{"formula": "Hf4CN3", "sg": "Cmmm", "case": "using the Ti4CN3 cell parameters", "xc": "LDA", "density of states within about 0.2 eV of the Fermi energy [states/eV per atom]": 0.212}
{"formula": "Ti4N", "sg": "Pm-3m", "case": "using the Zr4N cell parameters", "xc": "SCAN", "remark": "doubtful: the cells may be in different spin or electronic states, so their differences needn't come from the stated change", "density of states within about 0.2 eV of the Fermi energy [states/eV per atom]": 1.060}
{"formula": "Gd3ScO", "sg": "Pm-3m", "case": "+2.4% biaxial strain in the (001) plane", "xc": "LDA", "remark": "not the ground state", "density of states within about 0.2 eV of the Fermi energy [states/eV per atom]": 1.180, "spin polarization near E_F [%]": -30.47, "highest spin magnetic moment among all atomic sites [Bohr magnetons]": 6.935}
{"formula": "ZrTaAl", "sg": "Imma", "xc": "r²SCAN+SOC", "density of states within about 0.2 eV of the Fermi energy [states/eV per atom]": 0.883}